Calculated properties

Within PBEsol, CoIrSi4 (space group No. 123) (remark: without LO-TO splitting) is found to have a highest optical phonon frequency at Γ of 412 cm-1.